{"formula": "non-crystalline Ga-Zn oxide of metal composition Ga:Zn = 2:1", "case": "O atom (bonded to 3 Ga; 3.41 Å from the defect) at an O vacancy (charge 0; the missing O was bonded to 2 Ga and 2 Zn; nearest metals Ga at 1.6 Å, Ga at 1.8 Å, Zn at 2.5 Å, Zn at 2.6 Å and Zn at 2.8 Å)", "xc": "DFT-r2SCAN", "remark": "not checked against measurements; a learned potential made the glass; with the core hole its sign may differ", "initial-state oxygen 1s core-electron binding energy minus its mean value in the film without defects [eV]": 0.65, "initial-state ΔBE(O 1s) vs. the same atom without the defect [eV]": 0.08}